Relaxed structures from a DFT study of these cases:
- an O vacancy with 2 N in place of 2 O beside it near the interface of Al2O3 on GaN(0001)
- an O vacancy near the interface of Al2O3 on GaN(0001)

They can include metastable forms and reference structures, such as a clean host or a free molecule. Learned potentials proposed many of the starting structures, and made any amorphous part.

A periodic cell (Al52Ga75H4N77O76, charge +3, net moment 1 μB), relaxed in r2SCAN:
284
Lattice="11.4785 0 0 -0.4415 11.47 0 -0.3313 -0.3754 23.6772" pbc="T T T"
N 3.407 0.877 0.021
N 5.585 3.234 0.03
N 2.517 4.017 0.125
N 10.936 4.797 0.117
N 7.837 5.492 0.085
N 0.788 10.097 0.09
N 0.325 1.694 0.221
N 8.725 2.444 0.167
N 4.733 6.273 0.193
N 6.937 8.55 0.167
N 3.873 9.349 0.206
N 6.521 0.166 0.266
N 1.661 7.068 0.287
N 10.023 7.837 0.34
N 9.137 10.891 0.312
Ga 5.146 1.478 0.716
Ga 2.146 2.203 0.731
Ga 7.345 3.729 0.727
Ga 10.465 3.025 0.784
Ga 4.301 4.471 0.787
Ga 1.196 5.246 0.819
Ga 9.567 5.999 0.824
Ga 6.536 6.749 0.805
Ga 5.642 9.823 0.841
Ga 2.533 10.626 0.791
Ga 10.947 11.349 0.831
Ga 8.281 0.724 0.892
Ga 3.455 7.563 0.853
Ga 0.323 8.36 0.871
Ga 8.661 9.088 0.913
N 5.173 1.443 2.705
N 2.099 2.205 2.706
N 10.49 2.98 2.746
N 7.385 3.731 2.724
N 8.272 0.692 2.819
N 4.298 4.495 2.753
N 1.21 5.268 2.773
N 9.596 6.016 2.78
N 6.515 6.789 2.768
N 3.423 7.564 2.793
N 0.336 8.335 2.809
N 8.702 9.095 2.838
N 5.629 9.854 2.784
N 2.531 10.623 2.752
N 10.936 11.383 2.774
Ga 6.493 0.182 3.389
Ga 3.419 0.943 3.365
Ga 0.337 1.708 3.378
Ga 8.72 2.485 3.394
Ga 5.629 3.216 3.361
Ga 2.534 3.982 3.374
Ga 10.924 4.754 3.403
Ga 7.831 5.503 3.387
Ga 4.75 6.276 3.386
Ga 1.656 7.046 3.413
Ga 10.035 7.803 3.406
Ga 6.938 8.572 3.426
Ga 3.858 9.356 3.398
Ga 0.779 10.12 3.418
Ga 9.163 10.885 3.423
N 6.506 0.178 5.347
N 3.413 0.944 5.335
N 5.634 3.223 5.336
N 2.531 3.987 5.349
N 0.332 1.704 5.35
N 8.734 2.47 5.365
N 10.927 4.754 5.368
N 7.842 5.522 5.353
N 4.747 6.294 5.357
N 1.652 7.048 5.378
N 10.036 7.807 5.368
N 6.95 8.59 5.378
N 3.859 9.358 5.365
N 0.769 10.118 5.368
N 9.167 10.881 5.38
Ga 4.305 4.498 5.935
Ga 11.371 -0.075 5.995
Ga 8.272 0.682 5.977
Ga 5.18 1.44 5.961
Ga 2.09 2.205 5.98
Ga 10.498 2.976 6
Ga 7.402 3.74 5.964
Ga 1.207 5.258 5.979
Ga 9.605 6.024 5.996
Ga 6.525 6.8 5.963
Ga 3.42 7.572 5.964
Ga 0.317 8.333 5.969
Ga 8.725 9.093 5.992
Ga 5.631 9.872 5.98
Ga 2.531 10.636 5.969
N 8.271 0.672 7.947
N 5.174 1.433 7.927
N 7.415 3.744 7.928
N 4.31 4.51 7.909
N 6.537 6.817 7.928
N 0.31 8.336 7.928
N 2.524 10.641 7.935
N -0.097 -0.085 7.965
N 2.085 2.208 7.966
N 10.514 2.979 7.989
N 1.206 5.26 7.969
N 9.616 6.019 7.978
N 3.412 7.583 7.963
N 8.733 9.093 7.959
N 5.634 9.882 7.952
Ga 8.733 2.449 8.543
Ga 5.642 3.216 8.479
Ga 2.554 3.992 8.528
Ga 4.778 6.297 8.465
Ga 1.609 7.065 8.498
Ga 3.863 9.403 8.512
Ga 6.509 0.194 8.6
Ga 3.415 0.939 8.568
Ga 0.327 1.676 8.617
Ga 10.928 4.762 8.635
Ga 7.838 5.532 8.567
Ga 10.045 7.809 8.591
Ga 6.963 8.607 8.559
Ga 0.776 10.096 8.578
Ga 9.17 10.884 8.579
N 5.65 3.219 10.421
N 8.744 2.442 10.489
N 2.605 3.993 10.52
N 7.803 5.537 10.544
N 4.762 6.34 10.461
N 1.621 7.075 10.502
N 6.96 8.632 10.521
N 3.847 9.394 10.521
N 0.808 10.043 10.539
N 9.184 10.892 10.535
N 6.468 0.216 10.602
N 3.391 0.939 10.557
N 0.32 1.646 10.643
N 10.053 7.79 10.555
N 10.972 4.778 10.715
Ga 3.403 7.593 10.726
Ga 7.412 3.713 11.002
Ga 4.404 4.53 10.983
Ga 5.13 1.514 11.142
Ga 2.086 2.229 11.111
Ga 1.344 5.285 11.107
Ga 8.745 9.121 11.103
Ga 5.627 9.878 11.148
Ga 8.285 0.673 11.235
Ga 10.458 2.947 11.156
Ga 6.502 6.851 11.156
Ga 0.302 8.302 11.249
Ga 2.514 10.631 11.197
Ga -0.534 11.266 11.234
Ga 9.546 6.051 11.266
H 8.308 0.577 12.781
O 7.342 3.294 12.835
O 4.959 4.749 12.786
O 2.247 5.757 12.903
O 4.707 2.071 12.987
O 1.895 2.503 13.009
O 6.457 7.309 12.976
O 8.944 9.011 12.952
O 5.238 9.773 12.982
O -0.211 10.58 12.974
O 10.275 2.853 13.089
O 8.992 6.191 13.061
O 2.59 10.862 13.109
O 0.203 7.898 13.184
Al 5.768 3.389 13.66
Al 8.099 7.651 13.693
Al 3.688 5.301 13.847
Al 0.369 2.701 13.933
Al 8.691 3.042 13.94
Al 0.92 6.429 13.877
Al 10.493 9.264 14.005
Al 4.152 10.755 14.033
Al 3.278 2.216 14.106
O -0.196 5.101 14.123
Al 5.36 8.304 14.103
Al 1.083 11.204 14.203
O 0.207 1.019 14.548
Al 9.744 5.786 14.704
O 8.598 1.547 14.925
O 3.848 3.79 14.854
N 4.389 6.69 14.922
O 5.412 0.543 14.986
O 9.424 7.629 15.048
O 8.688 4.391 15.062
O 6.909 8.445 15.07
O 2.906 0.848 15.191
O 4.261 9.39 15.157
O 9.438 10.358 15.177
Al 10.117 0.628 15.311
O 6.476 3.107 15.292
O 0.676 9.838 15.268
O 1.038 3.273 15.453
O 1.575 6.142 15.512
Al 6.927 1.244 15.622
N 5.407 6.012 15.685
Al 7.997 9.676 15.945
Al 0.41 4.85 16.16
Al 3.014 6.636 16.341
O 10.507 5.905 16.422
Al 7.491 4.335 16.495
O 7.172 11.111 16.455
Al 4.43 0.923 16.558
Al 4.522 4.124 16.636
Al 6.718 7.341 16.638
O 10.585 1.537 16.764
Al 0.778 2.234 16.907
O 2.52 8.241 16.859
Al 0.963 9.212 16.872
Al 4.025 9.229 16.884
O 7.904 6.067 17.004
Al 9.549 7.361 17.004
O 6.123 1.431 17.233
O 3.847 2.516 17.211
O 8.082 8.512 17.234
O 10.811 8.709 17.349
O 3.288 5.275 17.411
O 5.253 8.036 17.474
O 3.926 10.855 17.529
O 6.013 4.336 17.594
O 0.29 3.791 17.66
O 8.724 3.79 17.724
Al 7.146 0.328 18.048
Al 9.642 2.375 18.014
O 1.683 1.402 18.14
O 1.515 9.879 18.469
O 8.586 1.089 18.635
Al 8.927 5.27 18.785
O 9.679 6.933 18.807
Al 3.355 2.358 18.957
Al 10.343 9.392 18.952
Al 5.007 7.665 19.248
O 5.942 10.749 19.24
O -0.591 11.085 19.156
Al 1.586 0.005 19.253
O 1.564 6.616 19.325
O 10.655 2.159 19.449
O 2.181 3.671 19.434
Al 5.853 4.566 19.37
Al 2.881 5.334 19.38
O 3.678 8.844 19.394
O 8.765 10.1 19.423
Al 0.324 3.535 19.496
O 4.609 5.978 19.485
Al 4.116 10.692 19.471
Al 1.837 8.432 19.627
Al 9.899 0.482 19.712
O 3.421 0.633 19.668
O 10.569 4.854 19.69
O 4.803 3.182 19.767
O 7.505 5.075 19.834
Al -0.297 6.613 19.811
O 6.526 8.062 19.943
Al 7.174 9.645 19.865
O -0.005 8.459 19.981
O 1.55 -0.277 21.147
O 2.968 5.196 21.335
O 9.331 0.632 21.417
O 6.71 2.02 21.403
O 0.537 3.596 21.37
O 1.962 8.639 21.44
O 3.949 10.6 21.365
Al 5.219 2.883 21.644
O 5.756 4.743 21.572
O 10.784 6.368 21.587
O 7.26 9.74 21.636
Al 3.142 0.472 21.737
O 3.391 2.284 21.66
O 8.926 3.812 21.664
Al 7.578 5.096 21.742
O 4.793 7.648 21.688
O 8.021 6.905 21.755
O 10.057 9.276 21.812
Al 0.442 9.614 21.842
Al 2.233 3.655 21.91
Al 10.575 4.531 21.869
Al 6.631 8.062 21.919
Al 8.323 2.112 21.967
Al 4.435 5.89 22.01
Al 3.595 8.982 22.038
Al 9.623 7.539 22.198
Al 8.768 10.477 22.171
H 6.231 -0.223 22.921
H -0.023 1.306 22.876
H 1.319 6.713 22.944

A periodic cell (Al52Ga75H4N77O76, charge +2), relaxed in r2SCAN:
284
Lattice="11.4785 0 0 -0.4415 11.47 0 -0.3313 -0.3754 23.6772" pbc="T T T"
N 3.417 0.877 0.003
N 5.578 3.234 0.013
N 8.73 2.447 0.129
N 10.947 4.794 0.077
N 7.838 5.492 0.063
N 6.932 8.544 0.127
N 0.788 10.101 0.101
N 6.522 0.157 0.233
N 0.332 1.688 0.202
N 2.52 4.011 0.156
N 4.726 6.269 0.22
N 3.856 9.34 0.174
N 1.657 7.063 0.267
N 10.022 7.836 0.292
N 9.141 10.881 0.273
Ga 5.153 1.474 0.708
Ga 2.151 2.186 0.74
Ga 7.346 3.723 0.71
Ga 10.471 3.02 0.761
Ga 4.31 4.464 0.81
Ga 1.192 5.245 0.823
Ga 9.574 5.995 0.798
Ga 6.539 6.751 0.802
Ga 5.634 9.813 0.815
Ga 2.543 10.627 0.791
Ga 10.941 11.349 0.828
Ga 8.284 0.718 0.857
Ga 3.446 7.564 0.86
Ga 0.318 8.353 0.859
Ga 8.654 9.08 0.886
N 5.18 1.43 2.687
N 2.111 2.19 2.699
N 10.498 2.968 2.716
N 7.387 3.72 2.695
N 2.54 10.611 2.739
N 8.276 0.675 2.781
N 4.307 4.483 2.754
N 1.217 5.257 2.761
N 9.604 6.005 2.751
N 6.521 6.78 2.75
N 3.426 7.552 2.786
N 0.341 8.322 2.786
N 8.703 9.079 2.806
N 5.632 9.835 2.755
N 10.941 11.367 2.757
Ga 6.497 0.161 3.375
Ga 3.429 0.925 3.371
Ga 0.346 1.692 3.365
Ga 8.723 2.47 3.366
Ga 5.635 3.201 3.361
Ga 2.543 3.97 3.377
Ga 10.933 4.74 3.395
Ga 7.833 5.492 3.374
Ga 4.758 6.266 3.392
Ga 1.661 7.035 3.416
Ga 10.042 7.794 3.395
Ga 6.941 8.558 3.422
Ga 3.865 9.342 3.401
Ga 0.788 10.104 3.416
Ga 9.167 10.868 3.404
N 6.509 0.146 5.326
N 3.426 0.915 5.326
N 0.352 1.676 5.318
N 8.734 2.446 5.32
N 5.637 3.203 5.319
N 2.55 3.971 5.334
N 10.946 4.732 5.347
N 7.84 5.502 5.328
N 4.763 6.273 5.345
N 10.055 7.794 5.346
N 3.869 9.332 5.349
N 9.182 10.854 5.347
N 1.669 7.028 5.36
N 6.957 8.563 5.368
N 0.788 10.09 5.357
Ga 8.282 0.652 5.945
Ga 7.404 3.716 5.947
Ga 5.19 1.422 5.961
Ga 2.109 2.19 5.972
Ga 10.504 2.938 5.958
Ga 4.32 4.486 5.958
Ga 1.236 5.244 5.988
Ga 9.608 6.006 5.956
Ga 6.527 6.776 5.992
Ga 3.438 7.546 5.981
Ga 0.343 8.304 5.982
Ga 8.732 9.071 5.983
Ga 5.63 9.839 5.992
Ga 2.55 10.605 5.991
Ga 10.946 11.369 5.981
N -0.076 -0.112 7.938
N 8.286 0.622 7.89
N 5.188 1.416 7.911
N 2.115 2.193 7.935
N 10.515 2.914 7.914
N 7.413 3.707 7.896
N 4.334 4.501 7.917
N 9.616 5.994 7.905
N 3.444 7.544 7.935
N 0.352 8.295 7.935
N 8.745 9.064 7.943
N 5.629 9.831 7.949
N 2.55 10.596 7.945
N 1.251 5.241 7.96
N 6.543 6.782 7.961
Ga 8.724 2.401 8.49
Ga 5.643 3.2 8.512
Ga 10.935 4.713 8.502
Ga 7.864 5.476 8.549
Ga 10.067 7.768 8.547
Ga 6.522 0.153 8.555
Ga 3.426 0.909 8.569
Ga 0.369 1.656 8.583
Ga 2.597 3.961 8.564
Ga 4.766 6.285 8.57
Ga 1.689 7.048 8.573
Ga 6.974 8.586 8.572
Ga 3.862 9.319 8.6
Ga 0.791 10.071 8.585
Ga 9.192 10.858 8.56
N 8.709 2.364 10.414
N 5.64 3.199 10.448
N 6.505 0.169 10.503
N 3.4 0.915 10.526
N 10.944 4.673 10.451
N 7.877 5.451 10.528
N 4.802 6.314 10.548
N 10.066 7.732 10.496
N 0.791 10.037 10.545
N 9.223 10.859 10.512
N 0.381 1.648 10.587
N 2.649 3.973 10.562
N 1.699 7.043 10.552
N 6.983 8.618 10.567
N 3.841 9.309 10.556
Ga 10.43 2.878 10.987
Ga 1.251 5.228 10.952
Ga 6.593 6.792 11.049
Ga 5.173 1.439 11.093
Ga 7.411 3.634 11.054
Ga 4.439 4.524 11.139
Ga 9.664 5.938 11.143
Ga 8.797 9.091 11.079
Ga 5.593 9.891 11.138
Ga -0.062 -0.153 11.207
Ga 8.281 0.616 11.206
Ga 2.141 2.209 11.204
Ga 0.325 8.265 11.164
Ga 2.527 10.597 11.192
Ga 3.462 7.535 11.296
H 8.316 0.465 12.741
O 7.36 3.124 12.846
O 0.997 5.229 12.792
O 4.899 1.621 12.948
O 10.296 2.984 12.872
O 5.212 4.624 12.923
O 9.104 8.902 12.945
O 5.149 10.115 12.947
O 9.514 6.024 13.02
O 6.8 6.96 12.97
O -0.285 10.953 13.05
O 2.479 11.002 13.021
O 1.825 2.597 13.126
O 0.249 8.069 13.103
N 3.172 7.366 13.204
Al 0.391 3.667 13.429
Al 8.458 7.378 13.521
Al 1.443 6.785 13.576
Al 5.695 3.041 13.753
Al 4.492 -0.048 13.899
Al 8.764 3.038 13.916
Al 5.62 6.006 13.926
Al 10.662 9.45 13.884
Al 1.609 -0.163 14.243
Al 4.97 8.877 14.17
N 4.194 7.121 14.368
Al 2.793 2.535 14.661
O -0.367 4.295 14.825
Al 9.912 5.614 14.841
O 8.807 1.504 14.86
O 4.263 3.472 14.944
O 8.607 4.457 15.012
O 6.597 8.801 15.024
O 5.677 0.53 15.102
O 3.165 0.834 15.117
O 9.159 7.291 15.135
O 0.674 9.802 15.149
O 3.911 9.834 15.148
O 9.475 10.289 15.136
O 0.525 0.974 15.174
O 1.547 6.142 15.236
O 6.715 2.947 15.265
Al 10.254 0.575 15.389
O 6.474 5.958 15.548
Al 7.167 1.215 15.689
O 1.703 3.275 15.822
Al 3.048 6.687 15.942
Al 7.971 9.688 15.863
Al 0.604 4.783 16.21
Al 7.313 4.303 16.273
Al 6.55 7.56 16.317
O 10.739 6.044 16.473
Al 4.652 0.91 16.573
O 7.412 11.15 16.61
Al 4.357 3.965 16.671
Al 0.727 2.03 16.758
O 2.45 8.209 16.752
Al 0.929 9.201 16.764
Al 3.859 9.336 16.806
O 10.464 1.404 16.931
Al 9.677 7.412 16.944
O 3.361 5.373 17.055
O 7.996 8.286 17.06
O 6.264 1.464 17.293
O 3.901 2.379 17.323
O 5.112 8.034 17.276
O 10.734 8.828 17.284
O 5.93 4.39 17.483
O 0.027 3.615 17.573
O 8.652 4.016 17.625
O 3.971 10.89 17.606
Al 9.72 2.594 17.974
Al 7.265 0.396 18.154
O 1.609 1.464 18.233
O 1.459 9.906 18.387
O 9.572 6.838 18.7
O 8.562 1.348 18.752
Al 10.338 9.507 18.909
Al 3.304 2.334 18.985
Al 8.972 5.17 18.952
Al 4.946 7.661 19.06
O 8.701 10.122 19.23
Al 1.578 0.022 19.265
O 2.186 3.776 19.261
Al 5.805 4.564 19.272
O 1.551 6.622 19.321
O 3.639 8.841 19.345
O 5.971 10.795 19.282
O -0.611 11.141 19.265
Al 0.382 3.494 19.414
O 4.553 5.977 19.379
O 10.625 2.256 19.525
Al 2.848 5.392 19.51
Al 4.145 10.705 19.465
Al 1.791 8.454 19.556
O 3.4 0.619 19.708
Al 9.894 0.631 19.685
O 10.629 4.846 19.665
Al -0.324 6.622 19.734
O 4.776 3.209 19.767
O 7.442 5.062 19.811
O 6.434 8.064 19.839
O -0.067 8.42 19.816
Al 7.166 9.617 19.804
O 1.55 -0.261 21.172
O 0.597 3.623 21.325
O 9.312 0.628 21.396
O 6.702 2.062 21.392
O 2.969 5.196 21.364
O 1.906 8.659 21.382
O 3.953 10.579 21.355
O 10.76 6.377 21.518
O 3.368 2.305 21.63
Al 5.212 2.917 21.63
O 8.932 3.843 21.607
O 5.73 4.773 21.588
O 7.318 9.676 21.567
Al 3.153 0.474 21.721
Al 7.547 5.097 21.747
O 8.005 6.905 21.692
O 4.77 7.634 21.69
O 10.091 9.286 21.748
Al 10.607 4.53 21.829
Al 8.323 2.125 21.928
Al 6.603 8.046 21.876
Al 0.451 9.67 21.889
Al 2.234 3.656 21.979
Al 3.561 8.964 22.002
Al 4.434 5.9 22.061
Al 8.784 10.475 22.134
Al 9.614 7.547 22.152
H 6.216 -0.227 22.888
H -0.005 1.292 22.858
H 1.315 6.708 22.924

A periodic cell (Al52Ga75H4N77O76, charge +2), relaxed in r2SCAN:
284
Lattice="11.4785 0 0 -0.4415 11.47 0 -0.3313 -0.3754 23.6772" pbc="T T T"
N 5.584 3.233 0.003
N 8.735 2.447 0.132
N 2.523 4.01 0.127
N 10.952 4.788 0.086
N 7.843 5.487 0.056
N 6.94 8.543 0.136
N 0.793 10.088 0.068
N 6.527 0.157 0.235
N 0.335 1.684 0.199
N 4.733 6.266 0.21
N 3.87 9.342 0.182
N 1.665 7.059 0.265
N 10.026 7.831 0.296
N 9.144 10.882 0.274
Ga 5.154 1.472 0.701
Ga 2.153 2.189 0.729
Ga 7.348 3.722 0.71
Ga 10.475 3.014 0.768
Ga 4.309 4.461 0.796
Ga 1.202 5.24 0.82
Ga 9.576 5.991 0.802
Ga 6.544 6.746 0.801
Ga 5.643 9.813 0.825
Ga 2.54 10.622 0.778
Ga 10.952 11.339 0.816
Ga 8.288 0.718 0.862
Ga 3.454 7.562 0.856
Ga 0.324 8.349 0.853
Ga 8.662 9.079 0.89
N 5.178 1.424 2.682
N 2.108 2.187 2.691
N 10.496 2.962 2.719
N 7.386 3.715 2.695
N 4.303 4.476 2.745
N 6.521 6.772 2.75
N 2.535 10.605 2.73
N 8.276 0.672 2.785
N 1.216 5.25 2.758
N 9.601 5.998 2.753
N 3.424 7.545 2.783
N 0.34 8.315 2.783
N 8.704 9.075 2.81
N 5.633 9.832 2.762
N 10.942 11.36 2.75
Ga 6.497 0.159 3.378
Ga 3.425 0.919 3.364
Ga 0.344 1.686 3.365
Ga 8.722 2.466 3.373
Ga 5.632 3.196 3.358
Ga 2.54 3.964 3.377
Ga 10.931 4.734 3.397
Ga 7.831 5.485 3.379
Ga 4.755 6.258 3.388
Ga 1.659 7.027 3.414
Ga 10.041 7.787 3.397
Ga 6.941 8.552 3.424
Ga 3.861 9.337 3.397
Ga 0.785 10.097 3.413
Ga 9.167 10.864 3.405
N 6.505 0.14 5.329
N 3.418 0.906 5.322
N 0.341 1.672 5.32
N 8.731 2.441 5.328
N 5.633 3.194 5.317
N 2.539 3.962 5.336
N 10.935 4.724 5.348
N 7.834 5.492 5.334
N 4.754 6.263 5.342
N 10.045 7.783 5.349
N 3.859 9.322 5.346
N 9.173 10.849 5.35
N 1.657 7.016 5.361
N 6.949 8.554 5.369
N 0.778 10.082 5.354
Ga 8.276 0.65 5.956
Ga 5.183 1.413 5.96
Ga 2.099 2.178 5.974
Ga 10.498 2.937 5.976
Ga 7.4 3.705 5.958
Ga 4.312 4.473 5.953
Ga 1.218 5.23 5.995
Ga 9.602 5.995 5.969
Ga 6.518 6.766 5.99
Ga 3.426 7.534 5.976
Ga 0.332 8.296 5.983
Ga 8.724 9.064 5.983
Ga 5.622 9.832 5.988
Ga 2.54 10.596 5.986
Ga 10.938 11.363 5.982
N -0.088 -0.119 7.937
N 8.276 0.624 7.905
N 5.179 1.402 7.911
N 2.1 2.175 7.937
N 10.506 2.92 7.937
N 7.408 3.693 7.909
N 4.321 4.48 7.911
N 9.602 5.982 7.92
N 3.421 7.525 7.934
N 0.333 8.284 7.937
N 8.73 9.058 7.941
N 5.612 9.822 7.947
N 2.535 10.582 7.941
N 1.22 5.221 7.97
N 6.526 6.771 7.958
Ga 8.727 2.398 8.529
Ga 5.637 3.185 8.511
Ga 6.512 0.141 8.559
Ga 3.416 0.895 8.562
Ga 0.347 1.647 8.598
Ga 2.577 3.948 8.558
Ga 10.908 4.711 8.57
Ga 7.847 5.469 8.559
Ga 4.749 6.263 8.551
Ga 1.659 7.023 8.566
Ga 10.045 7.76 8.555
Ga 6.959 8.576 8.567
Ga 3.845 9.304 8.584
Ga 0.774 10.061 8.583
Ga 9.181 10.852 8.563
N 6.492 0.149 10.513
N 3.398 0.891 10.519
N 8.728 2.368 10.463
N 5.64 3.176 10.452
N 2.631 3.952 10.54
N 10.898 4.698 10.549
N 7.835 5.45 10.527
N 4.765 6.282 10.532
N 1.655 7.006 10.549
N 10.036 7.735 10.499
N 0.775 10.021 10.546
N 9.208 10.86 10.508
N 0.36 1.63 10.592
N 6.96 8.609 10.552
N 3.814 9.278 10.552
Ga 1.231 5.188 11.01
Ga 5.165 1.422 11.091
Ga 10.451 2.88 11.097
Ga 7.408 3.633 11.066
Ga 4.419 4.487 11.121
Ga 6.555 6.787 11.052
Ga 8.774 9.094 11.078
Ga 5.577 9.867 11.139
Ga -0.081 -0.172 11.226
Ga 8.275 0.608 11.217
Ga 2.127 2.183 11.175
Ga 9.575 5.988 11.23
Ga 3.415 7.486 11.194
Ga 0.292 8.249 11.158
Ga 2.508 10.586 11.181
H 8.279 0.447 12.751
O 7.39 3.144 12.868
O 5.199 4.606 12.908
O 1.219 5.167 12.867
O 6.617 7.028 12.929
O 9.049 9.007 12.927
O 5.046 10.054 12.939
O 4.904 1.623 12.961
O 1.886 2.499 13.045
O 10.404 2.935 12.999
O 2.489 10.942 13.036
O 9.215 6.207 13.059
O 0.213 8.016 13.085
O -0.285 10.889 13.063
N 3.131 7.466 13.236
Al 1.389 6.774 13.625
Al 5.721 3.051 13.749
Al 0.546 3.626 13.655
Al 8.168 7.675 13.682
Al 4.51 -0.035 13.897
Al 8.807 3.058 13.937
Al 5.578 5.997 13.916
Al 4.305 8.772 13.882
Al 10.606 9.379 13.917
Al 1.147 11.235 14.237
N 4.1 6.976 14.469
Al 2.85 2.496 14.561
O 11.057 4.619 14.689
O 8.786 1.496 14.843
Al 9.766 5.78 14.772
O 4.253 3.491 14.945
O 6.953 8.674 14.871
O 8.6 4.473 15.031
O 5.688 0.496 15.104
O 3.2 0.832 15.114
O 9.358 7.549 15.109
O 0.703 9.719 15.144
O 0.55 0.89 15.215
O 3.848 9.814 15.155
O 9.53 10.327 15.183
O 6.695 2.943 15.283
O 1.432 6.268 15.343
Al 10.263 0.604 15.367
O 1.49 3.283 15.42
O 6.495 5.97 15.511
Al 7.168 1.198 15.676
Al 8.06 9.671 15.885
Al 2.983 6.654 16.037
Al 0.424 4.919 16.194
Al 6.57 7.595 16.239
Al 7.313 4.31 16.271
Al 4.643 0.911 16.555
O 10.509 6.004 16.589
O 7.397 11.111 16.605
Al 0.73 2.085 16.696
Al 4.38 3.965 16.672
O 10.438 1.578 16.838
O 2.478 8.203 16.826
Al 0.952 9.204 16.787
Al 3.888 9.33 16.814
Al 9.664 7.482 17.004
O 3.31 5.313 17.106
O 7.99 8.262 17.113
O 5.16 8.059 17.233
O 6.26 1.458 17.288
O 3.87 2.391 17.294
O 10.77 8.846 17.35
O 0.228 3.705 17.514
O 5.934 4.416 17.478
O 8.638 4.027 17.645
O 3.994 10.894 17.592
Al 9.596 2.566 17.989
Al 7.241 0.358 18.134
O 1.599 1.478 18.174
O 1.494 9.924 18.394
O 8.549 1.296 18.743
O 9.591 6.952 18.813
Al 9.013 5.241 18.926
Al 3.327 2.347 18.984
Al 4.996 7.672 19.028
Al 10.357 9.505 18.972
O -0.16 -0.304 19.239
Al 1.59 0.044 19.23
O 2.213 3.761 19.308
Al 5.832 4.585 19.281
O 1.571 6.645 19.307
O 3.687 8.849 19.317
O 8.721 10.131 19.262
O 5.975 10.778 19.284
Al 0.393 3.524 19.361
O 4.575 5.996 19.352
O 10.608 2.291 19.453
Al 2.868 5.397 19.463
Al 4.151 10.709 19.456
O 10.668 4.888 19.601
Al 1.85 8.47 19.556
O 3.402 0.631 19.679
Al 9.906 0.637 19.689
O 4.808 3.211 19.745
O 7.478 5.088 19.797
Al -0.289 6.656 19.765
O 6.464 8.059 19.841
Al 7.182 9.614 19.814
O 0.001 8.476 19.903
O 1.56 -0.274 21.144
O 0.587 3.621 21.302
O 2.984 5.209 21.338
O 3.96 10.592 21.343
O 9.334 0.643 21.397
O 6.722 2.074 21.382
O 1.967 8.651 21.382
O 10.771 6.369 21.531
O 3.383 2.305 21.611
Al 5.224 2.918 21.62
O 8.952 3.847 21.599
O 5.743 4.78 21.558
O 7.31 9.689 21.577
Al 3.149 0.473 21.713
Al 7.563 5.102 21.734
O 8.01 6.907 21.702
O 4.794 7.642 21.695
O 10.072 9.28 21.745
Al 10.62 4.526 21.85
Al 0.463 9.63 21.834
Al 8.335 2.134 21.936
Al 2.239 3.664 21.937
Al 6.614 8.05 21.887
Al 4.443 5.907 22.048
Al 3.596 8.975 22.014
Al 8.784 10.481 22.136
Al 9.615 7.542 22.157
H 6.225 -0.234 22.891
H -0.006 1.29 22.855
H 1.328 6.704 22.922
N 3.086 0.501 23.67
